DFT results

| compound | case | theory | remark | result |
|---|---|---|---|---|
| c-Ge (Fd-3m) at a substitutional Cd doping level of 6.8×10²⁰ cm⁻³ (atomic fraction 1.56%) | regularly spaced neutral dopants, constrained to the pristine r2SCAN cell, no SO coupling, CBM assigned to the L point | TASK on r2SCAN geometries | not checked against measurements | Ω_cell × rms hole–dopant matrix element M_kk′ for k and k′ 0.55 Å⁻¹ apart at 0.38 eV from the band edge 200 eV Å³ |
| V-doped 2H-MoS2 (P63/mmc) with 3.12% of Mo sites substituted (5.8×10²⁰ cm⁻³) | layered crystal in bulk form, neutral dopant superlattice, r2SCAN+rVV10 cell parameters of the undoped host, SOC excluded | TASK on r2SCAN+rVV10 geometries | not checked against measurements | Ω_cell × rms hole–dopant matrix element M_kk′ for k and k′ 0.57 Å⁻¹ apart at 0.48 eV from the band edge 96 eV Å³ |
| carbon-doped AlAs (F-43m) with a dopant concentration of 6.8×10²⁰ atoms/cm³ (3.12% of the arsenic replaced) | neutral dopants on a regular lattice, r2SCAN cell of the dopant-free crystal, SOC off | TASK on r2SCAN geometries | not checked against measurements | Ω_cell × rms hole–dopant matrix element M_kk′ for k and k′ 0.55 Å⁻¹ apart at 0.17 eV from the band edge 56 eV Å³ |